Calculated properties

formula & symmetry & case & theory & remark & specific surface energy [J/m^2] \\
\hline
FeIr$_{3}$ (221) surface & Pm-3m & - & DFT (r2SCAN) & - & 2.58 \\
Ti$_{5}$O$_{7}$ (010) surface & C2/m & - & DFT (r2SCAN) & - & 1.08 \\
Ni$_{5}$O$_{8}$ (11-23) surface & R-3m & - & r2SCAN+U & - & 1.49 \\
Mo6Co5Si7 & C2/m & (010) surface, no spin & DFT (r2SCAN) & - & 2.48 \\
Ba4P2S & I-42d & (100) surface & r2SCAN+rVV10 & - & 0.67 \\
NaGaS$_{2}$ (101) surface & I-42d & - & DFT (r2SCAN) & - & 0.50 \\
Nb2V5CrBeB4 & P4/mcc & (103) surface, no spin & DFT (r2SCAN) & - & 3.19 \\
Th4AuAs3 & Cmcm & (111) surface & r2SCAN+rVV10 & - & 1.12 \\
Ti$_{2}$MnNiSi$_{2}$ (110) surface & Pmn2$_{1}$ & - & r2SCAN+rVV10 & - & 2.62 \\
Mn$_{3}$PdP$_{4}$ (20-1) surface & P2$_{1}$/m & - & DFT (r2SCAN) & - & 1.01 \\
Fe8Al & R-3 & (12-32) surface & DFT (r2SCAN) & - & 2.44 \\
NaFeAlH$_{6}$ (331) surface & F-43m & no spin & DFT (r2SCAN) & may be polar & 0.67 \\